{"formula": "aqueous half-reaction [MoOCl(OH)3(H2O)]⁻ + e⁻ ⇌ [MoCl(OH)5]²⁻", "xc": "LC-ωPBE-D3(BJ)/SMD//B3LYP-D4 with no outer waters and a literature proton hydration energy", "remark": "the same calculation in ωB97M-V/SMD missed its lab check; the method's mean absolute error on like measurements is 0.44 V", "standard reduction potential vs SHE [V]": -1.05}
{"formula": "planar-constrained layered hexagonal phase of AlN with yttrium occupying entire c-axis columns at a cation fraction of 8.33%", "case": "fully relaxed Al44Y4N48 supercell", "xc": "r2SCAN+rVV10", "remark": "not checked against measurements", "energy relative to the wurtzite phase [meV per formula unit]": 287.1}
{"formula": "niobium monosulfide (NbS)", "sg": "No. 187", "xc": "TASK", "remark": "not checked against measurements", "ballistic conductance per area (across the (0001) plane) [×10¹⁵ S/m²]": 1.06, "ballistic conductance per area (across the (10-10) plane) [×10¹⁵ S/m²]": 0.811, "ballistic conductance per area (across the (11-20) plane) [×10¹⁵ S/m²]": 0.814, "ballistic conductance per area (across the (10-11) plane) [×10¹⁵ S/m²]": 0.935, "ballistic conductance per area (mean over all planes) [×10¹⁵ S/m²]": 0.906}
{"formula": "gas-phase formation of Zn(C2H5)(CH3) and Al(C2H5)(CH3)2 from Zn(C2H5)2 and Al(CH3)3 via ligand exchange", "xc": "ωB97X-D3(BJ)", "Zn-C distance (new bond in the first product) [Å]": 1.94, "Zn-C Mayer bond order (new bond in the first product)": 1.01, "Hirshfeld charge on the Zn in the first product [e]": 0.48, "Al-C distance (new bond in the second product) [Å]": 1.96, "Al-C Mayer bond order (new bond in the second product)": 1.01, "Hirshfeld charge on the Al in the second product [e]": 0.58}